formula & space group & case & theory & E_surf [J/m2] \\
\hline
orthorhombic RhNb & Pmma & (001) slab & r2SCAN+rVV10 & 2.38 \\
PdInCl7 & C2/m & (111) surface & r2SCAN+rVV10 & 0.19 \\